Computed values

TaNbRu4Cu2 (space group I4/mmm, No. 139) by PBEsol -> bulk modulus 264 GPa